Task: estimate the r²SCAN+rVV10 result for Tl2SHCl (#11).
Answer: CBM effective mass 0.34 mₑ

Q: What does r²SCAN+rVV10 give for SnCa4Se5 (#12)?
A: The CBM effective mass is 0.45 mₑ.

Task: estimate the DFT (r2SCAN) result for Al2MgCa2Si3O12 (#2).
Answer: CBM effective mass 0.47 mₑ

Task: estimate the r²SCAN+rVV10 result for AcNaCs2I6 (#225).
Answer: CBM effective mass 1.00 mₑ

Task: estimate the r²SCAN+rVV10 result for Na4BeCl6 (Cc).
Answer: CBM effective mass 0.46 mₑ

Q: What does r²SCAN+rVV10 give for MnRbSbTe3 (#11)?
A: The CBM effective mass is 0.38 mₑ.

Task: estimate the DFT (r2SCAN) result for ZrSb4O12 (#139).
Answer: CBM effective mass 0.42 mₑ

Task: estimate the DFT (r2SCAN) result for γ-copper pyrovanadate.
Answer: CBM effective mass 12.00 mₑ

Task: estimate the r²SCAN+rVV10 result for C11H11ClFeSi (#9).
Answer: CBM effective mass 8.20 mₑ

Q: What does DFT (r2SCAN) give for AgCrHfS4 (Imma)?
A: The CBM effective mass is 0.59 mₑ.

Q: What does DFT (r2SCAN) give for La2PbS4 (#122)?
A: The CBM effective mass is 0.69 mₑ.

Q: What does DFT (r2SCAN) give for SnZrMg2O6 (#146)?
A: The CBM effective mass is 0.56 mₑ.

Q: What does r²SCAN+U+rVV10 give for MnTl3Cl5 (#140)?
A: The CBM effective mass is 1.10 mₑ.

Task: estimate the r²SCAN+rVV10 result for K2Tb2ZrSe6 (C2/m).
Answer: CBM effective mass 0.70 mₑ

Q: What does r²SCAN+rVV10 give for C3H6N7NaO2 (#15)?
A: The CBM effective mass is 11.00 mₑ.

Task: estimate the DFT (r2SCAN) result for RuCuCsF6 (#15).
Answer: CBM effective mass 26.00 mₑ

Q: What does r²SCAN+rVV10 give for PuHoNa2Te4 (#10)?
A: The CBM effective mass is 9.20 mₑ.

Task: estimate the r²SCAN+rVV10 result for SnSr3At2 (#71).
Answer: CBM effective mass 0.26 mₑ

Task: estimate the r²SCAN+U result for VZnNaF6 (#163).
Answer: CBM effective mass 16.00 mₑ

Q: What does DFT (r2SCAN) give for CaBa2H6 (#164)?
A: The CBM effective mass is 0.56 mₑ.

Q: What does r²SCAN+U+rVV10 give for tungsten thiotetrachloride (#2)?
A: The CBM effective mass is 5.60 mₑ.

Q: What does r²SCAN+rVV10 give for Pu2CuRbSe4 (#63)?
A: The CBM effective mass is 6.30 mₑ.

Q: What does DFT (r2SCAN) give for Al3AgCs2F12 (#166)?
A: The CBM effective mass is 0.66 mₑ.

Q: What does r²SCAN+rVV10 give for FrSbS2 (#15)?
A: The CBM effective mass is 0.76 mₑ.